Task: estimate the GGA-PBEsol result for Zr3N (space group R-3c) (-1.5% equibiaxial strain in (0001)).
Answer: lowest zone-center optical phonon frequency (negative if imaginary) 107.0 cm-1

Q: What does r²SCAN give for ThB12 (space group Fm-3m) (at 5 GPa)?
A: The lowest zone-center optical phonon frequency (negative if imaginary) is 257.4 cm-1.

Q: What does SevenNet-l3i5 (machine-learned potential) give for CoIrNi2Si4 (space group Pm)?
A: The lowest zone-center optical phonon frequency (negative if imaginary) is 110.5 cm-1.

Q: What does MACE-MPA-0 (machine-learned potential) give for Pd2Cu2InGa (space group P-6m2)?
A: The lowest zone-center optical phonon frequency (negative if imaginary) is -54.03 cm-1.

Q: What does GGA-PBE give for ordered CdSe0.5Te0.5 (space group R3m)?
A: The lowest zone-center optical phonon frequency (negative if imaginary) is 31.95 cm-1.

Q: What does GGA-PBEsol give for InAlAsSb (space group P3m1) (uniaxial strain ε = +0.5% along [11-20])?
A: The lowest zone-center optical phonon frequency (negative if imaginary) is 31.34 cm-1.

Q: What does PBE+D3(BJ) give for WMo3S5Se3 (space group Pm) (uniaxial strain ε = +1% along [010])?
A: The lowest zone-center optical phonon frequency (negative if imaginary) is 30.48 cm-1, the average high-frequency dielectric constant is 13.06 and the directionally averaged long-wavelength refractive index is 3.614.

Task: estimate the GGA-PBE result for TaMo (space group Cmmm) ((100) plane strained biaxially by +2.25%, remaining dimensions unchanged).
Answer: lowest zone-center optical phonon frequency (negative if imaginary) 158.2 cm-1

Task: estimate the GGA-PBE result for a 2D sheet of Sb2Se2Te.
Answer: lowest zone-center optical phonon frequency (negative if imaginary) 43.75 cm-1

Task: estimate the GGA-PBE result for RbYOTe (space group Pmm2) (-0.75% equibiaxial strain in (001)).
Answer: lowest zone-center optical phonon frequency (negative if imaginary) 48.81 cm-1

Task: estimate the r²SCAN result for C15 Laves phase TaV2.
Answer: lowest zone-center optical phonon frequency (negative if imaginary) 148.2 cm-1

Task: estimate the GGA-PBE result for Li2HfMoO6 (space group C2).
Answer: lowest zone-center optical phonon frequency (negative if imaginary) 76.39 cm-1

Task: estimate the GGA-PBEsol result for niobium monophosphide (NbP) (space group I41md) (+1% equibiaxial strain in (001)).
Answer: lowest zone-center optical phonon frequency (negative if imaginary) 180.4 cm-1

Task: estimate the PET-OMat-S (machine-learned potential) result for SnGeSe2 (space group R-3m) (+1.2% uniaxial strain along [11-20]).
Answer: lowest zone-center optical phonon frequency (negative if imaginary) -84.98 cm-1

Q: What does GGA-PBEsol give for cubic indium monophosphide (space group F-43m) (+1% equibiaxial strain in (001))?
A: The lowest zone-center optical phonon frequency (negative if imaginary) is 293.5 cm-1.

Q: What does PBE+D3(BJ) give for HgCdSeTe (space group Pmm2) (at the lattice parameters of HgZnSeTe)?
A: The lowest zone-center optical phonon frequency (negative if imaginary) is -38.72 cm-1.

Q: What does MACE-MPA-0 (machine-learned potential) give for Mn2Co4GaPb (space group R-3m)?
A: The lowest zone-center optical phonon frequency (negative if imaginary) is 99.69 cm-1.

Q: What does MACE-MPA-0 (machine-learned potential) give for LaBiAl2O6 (space group P4/mmm)?
A: The lowest zone-center optical phonon frequency (negative if imaginary) is -131.8 cm-1.

Q: What does vdW-DF-C09 give for α-titanium nitride bromide (space group Pmmn) (-4.5% [001] uniaxial strain, lateral dimensions fixed)?
A: The lowest zone-center optical phonon frequency (negative if imaginary) is 81.88 cm-1.

Task: estimate the MACE-MPA-0 (machine-learned potential) result for InGaAlSb3 (space group P3m1) (uniaxial strain ε = +1.2% along [11-20]).
Answer: lowest zone-center optical phonon frequency (negative if imaginary) 38.28 cm-1

Q: What does PBE+D3(BJ) give for Bi2Te2S (space group R-3m) (+2.4% equibiaxial strain in (0001))?
A: The lowest zone-center optical phonon frequency (negative if imaginary) is 38.96 cm-1.

Task: estimate the AM05 result for MgZr2As3Cl (space group P4/mmm).
Answer: lowest zone-center optical phonon frequency (negative if imaginary) 44.37 cm-1

Task: estimate the MACE-MPA-0 (machine-learned potential) result for YbSi (space group Cmcm) (uniaxial strain ε = -0.8% along [100]).
Answer: lowest zone-center optical phonon frequency (negative if imaginary) 71.63 cm-1

Task: estimate the optB88-vdW result for TaVMo (space group P3m1).
Answer: lowest zone-center optical phonon frequency (negative if imaginary) 155.7 cm-1